First-principles data

O vacancy in the vicinity of the a-InGaZn4O7/a-Al2O3 interface (within a-Al2O3, 3.9 Å beyond interface 2, first shell of 4 Al) was studied in TASK (remark: one site in one model; shallow levels aren't counted; a nearby site is lower; a lower state of another sort isn't counted; a lower structure may be missing), where its charge state stable throughout the band gap of amorphous InGaZn4O7 equals 2 e.
The reaction PH2C(CH3)3(g) → PHC(CH3)3* + H* (dissociative adsorption) at the two atoms of one dimer (bare As and bare As) on clean GaAs(001)-c(4×4)β (the dimer is the middle one of its block, 1.28 nm² cell) was studied in RPBE//r2SCAN+rVV10 (remark: not checked against measurements; other bonds change too), where its energy of the product relative to the separated reactants equals 1.62 eV.
Rh2Ga9 (P21/c) (r2SCAN structure, axes b < a < c) was studied in r2SCAN + Boltzmann transport with a constant mean free path (remark: this method missed its lab check), where its Hall carrier concentration nH at 295 K (from the magnitude of the mean RH) equals 4.10 ×10²² cm⁻³ and its carrier Hall mobility normalised to a mean free path of 1 nm at 295 K equals 0.571 cm2/V·s.
Within transition-state theory on optB88-vdW//r2SCAN+rVV10 (no better than guessing on published processes), the initial uptake of Mo(CO)6 after the inhibitor benzotriazole (100 Pa; a full layer wherever it stays) on bare Mo(110) vs. a-SiO2 (4.1 OH/nm²) (precursor gas at 10 Pa) (remark: r2SCAN+rVV10 missed its lab check on sticking probabilities; first steps on ideal surfaces, not a film's selectivity; one patch of a glass that a learned potential made; the slab has a lower form; this approach missed its lab check on selectivity; uptake on Mo(110) is rough; uptake on SiO2 may be too low) is found to have a decadic logarithm of the uptake rate ratio r(Mo(110))/r(SiO2) at 150 °C of 7.1.
Within rev-vdW-DF2, an ordered monolayer of the thiol C8H18S (R-SH → RS* + H*, R = octyl, H* on a surface anion) on pristine α-Al2O3(0001) (surface density 5.11 molecules per nm², 1 in each cell) (remark: this kind of calculation missed its lab check) is found to have a coating thickness t (highest atom of the surface before coating to highest atom of the monolayer, H ignored) of 11.4 Å.
interstitial molecular O2 in amorphous Ga2O3 (void-adjacent site whose q = 0 configuration is triplet O2 with neither O metal-bound) was studied in HSE06 (relaxed in HSE06) (remark: a learned potential made the glass; not checked against measurements, and a related check on crystals missed; one site in one model), where its defect correlation energy U_eff equals -0.56 eV.
A surface F atom (bonded to Hf, and to Al of the adsorbate; 0.4 Å below the adsorbate-free surface's top heavy atom) beside reacted AlMe3 (split into CH3Al (on F) and C2H6 (with no bond to the surface)) on fluorinated (-111) facet of m-HfO2 (θ_F = 18.3 nm⁻²) (at a coverage of 0.76/nm²) was studied in HSE06 ΔSCF on r2SCAN+rVV10 geometries (remark: its lab check passed, but had no case like this; the surface is metastable, as it has a lower form; other products may be lower; less sure, as electrons probably drifted into a level that the hole pulls down), where its EB(F 1s) (adsorbate-free surface E_vac = 0, calibrated to one experimental line) equals 693.28 eV.
MoF6 adsorbed on bare Co(0001) surface (supercell area of 0.84 nm²) was studied in transition-state theory on rev-vdW-DF2//r2SCAN+rVV10 (remark: this method missed its lab check on desorption), where its Arrhenius activation energy of molecular desorption at 250 °C equals 1.13 eV, its log10 of the molecular desorption rate constant in s⁻¹ at 150 °C equals 2.2, its log10 of the molecular desorption rate constant in s⁻¹ at 250 °C equals 4.8, its log10 of the molecular desorption rate constant in s⁻¹ at 350 °C equals 6.5 and its log10 of the molecular desorption rate constant in s⁻¹ at 450 °C equals 7.8.
the reaction Ti(CH3CH(CH3)O)2(NH)* → Ti(CH3CH(CH3)OH)(CH3CH(CH3)O)N* on N/Ti-terminated TiN(100) was studied in RPBE//rev-vdW-DF2 (remark: this method puts whole depositions too far uphill), where its reaction energy at infinite separation of the adsorbed species equals 1.47 eV.
Within r2SCAN on r2SCAN+rVV10 geometries, W_Hf at the 180° domain wall on (010) in polar orthorhombic Hf0.5Zr0.5O2 (space group Pca2_1) (with tetragonal displacements inverted across the wall and no slip of the polar layers, giving local Pbca order, alternating cation planes normal to c, charge state +2, defect occupying (0, 0, 0) in reduced coordinates of the nonpolar parent, 53 Å² of wall per defect) (remark: not checked against measurements; uncorrected for its images' field, which can attract the wall) is found to have a binding energy of the defect to the domain wall, positive for attraction of -0.010 eV and a magnitude of ΔE between the domains on either side of the wall of 0.000 eV.
A Zn atom (bonded to 4 O; 2.96 Å from the defect) at interstitial H (charge +1; as a hydroxyl; nearest metals Zn at 2.5 Å, In at 2.5 Å, Ga at 2.6 Å, Zn at 2.7 Å and Zn at 3.0 Å) in a-InGaZnO (In:Ga:Zn = 5:1:6) was studied in LAK on r2SCAN geometries (remark: such values missed their lab check; a learned potential made the glass; includes a lasting rearrangement of the glass), where its ⁶⁷Zn quadrupolar coupling constant C_Q equals 21.5 MHz.
Within r2SCAN molecular dynamics, one impact of a neutral 36 eV Ar atom on graphite (0001) substrate (incident along the normal, aimed at a point 0.1 Å from the highest C atom, on a line that passes 0.10 Å from C at the top and 1.36 Å from C at the top, slab at 0 K, depths below the host's highest atom, negative above it) (remark: one trajectory, not a mean) is found to have a kinetic energy (KE) of the bombarding particle after 64.4 fs of 2.72 eV, a kinetic energy (KE) of the bombarding particle after 77.8 fs of 7.14 eV, a kinetic energy (KE) of the bombarding particle after 88.6 fs of 7.76 eV and a kinetic energy (KE) of the bombarding particle after 99.2 fs of 7.79 eV.
Within LAK on r2SCAN geometries, a Ga atom (bonded to 4 O; to 5 O without the defect; 2.44 Å from the defect) at an O vacancy (charge +2; the missing O was bonded to 2 Ga and 1 Zn; nearest metals Zn at 1.6 Å, Ga at 2.4 Å, Ga at 2.7 Å, Zn at 3.5 Å and Ga at 3.5 Å) in amorphous In-Ga-Zn oxide (In:Ga:Zn = 2:3:1) (remark: such values missed their lab check; a learned potential made the glass) is found to have a ⁷¹Ga QCC (C_Q) of 22.5 MHz.
Within r2SCAN+rVV10, a single Cu adatom on W(110) with Sb in a quarter of its top layer (remark: not checked against measurements; a lower route may have been missed; the added element's arrangement is assumed) is found to have a hopping diffusion barrier E_hop along the lowest-barrier direction of 0.769 eV and an adatom–surface atom exchange barrier, Eex of 0.912 eV.
free-standing 2H-MoS2 monolayer with Zr at the Mo site was studied in rev-vdW-DF2 (remark: such values missed their lab check), where its (-/2-) double acceptor level above the valence band equals 1.63 eV, its (-/2-) double acceptor level below the conduction band equals 0.09 eV and its (-1/-2) charge transition level relative to the vacuum level equals -4.53 eV.
Within rev-vdW-DF2, the step in which adsorbed H2O2 and adsorbed Cl react to give adsorbed OOH and adsorbed HCl on Rh(111) (remark: not checked against measurements; a bond is so stretched that an adsorbate may be little more than its pieces) is found to have a reaction energy at infinite separation of the adsorbed species of 1.26 eV.
the initially clean (10-10) surface of AlN after 4.3 N per nm² have each been replaced by 3 Br (cell area 0.93 nm²) was studied in r2SCAN+rVV10 (remark: a rebuilt layer, which a real surface needn't reach), where its energy of the highest occupied electronic state in the slab's upper half, with the vacuum level at zero equals -7.66 eV and its vacuum-referenced CBM projected on the upper half of the slab equals -3.86 eV.
Tetrakis(ethylmethylamido)hafnium adsorbed on a full inhibitor layer of acetic acid (bound by AcOH + NH2* → C2H3O2* + NH3; 4.3 per nm²) on amorphous Si3N4 with 4.3 NH2 and 4.3 NH per 100 Å² of surface (lateral cell area 1.16 nm², under 10 Pa of gas) was studied in transition-state theory on rev-vdW-DF2//r2SCAN+rVV10 (remark: not checked against measurements; crowded by its periodic images; one patch of a glass that a learned potential made; the slab has a lower form; with estimated vibrations), where its log10 of the fractional coverage of physisorbed or chemisorbed intact molecules in equilibrium with the gas at 250 °C, not counting reactions equals -9.3.
an adlayer of atomic N on Al-terminated γ-TiAl(110) (1.37 nm² cell) was studied in rev-vdW-DF2, where its φ (coverage 0.7 nm⁻²) equals 4.24 eV, its Bader net charge per adsorbed species (mean) at 0.7/nm² equals -2.01 e, its φ (coverage 2.2 nm⁻²) equals 4.15 eV and its Bader net charge per adsorbed species (mean) at 2.2/nm² equals -2.02 e.
PdF2 (Pbca) was studied in RPBE//rev-vdW-DF2 (remark: open d shells are described poorly without a U; only collinear orders in a small cell were searched), where its total magnetic moment per formula unit equals 0.00 μB and its maximum on-site magnetic moment equals 1.23 μB.
Within HSE06 on r2SCAN geometries, an In atom (bonded to 5 O; 3.44 Å from the defect) at an O vacancy (charge +2; the missing O was bonded to 1 In and 2 Ga; nearest metals In at 1.9 Å, Ga at 2.0 Å, Ga at 2.1 Å, In at 3.3 Å and In at 3.4 Å) in amorphous indium gallium oxide with an atomic In:Ga ratio of 1:2 (remark: such values missed their lab check, which had only other elements; a learned potential made the glass; includes a lasting rearrangement of the glass) is found to have a ¹¹⁵In C_Q of -224 MHz.
SiMe3(NHSiMe3) adsorbed on α-cristobalite SiO2(101) with 4.9 single silanols per nm² (molecular adsorbate, areal density 0.61 nm⁻²) was studied in HSE06-D3//r2SCAN+rVV10 (remark: the same calculation in r2SCAN+rVV10 missed its lab check), where its Ead (negative values indicate attraction to the surface) equals -0.99 eV.
an untwisted (0°) bilayer of ZrSe2 atop GaSe with the bottom-to-top stacking sequence AbbA BcA (site letters run upward, cations lowercase and anions uppercase, layers constrained to equal in-plane lattice constants) was studied in r2SCAN+rVV10 (remark: not checked against measurements), where its absolute Γ-point VBM position (referenced to the vacuum above) equals -5.956 eV, its layer-projected weight of the valence band maximum (VBM) on layer 1 from the bottom equals 0.00 %, its layer-projected weight of the valence band maximum (VBM) on layer 2 from the bottom equals 100 %, its EC(M) − E_vac,top equals -5.200 eV, its fraction of the CBM state localized on layer 1 from the bottom equals 1 % and its fraction of the CBM state localized on layer 2 from the bottom equals 99 %.
the first intermediate in the aqueous cleavage of the B-O bond of B(OH)2-OSi(OH)3 (a cluster model of borosilicate glass) by NH2OH (by its O) (3 further explicit waters, etchant at 1 mol/L, associative path; at this point: adduct) was studied in B3LYP-D4/C-PCM, where its r(B–O_leaving) equals 1.443 Å.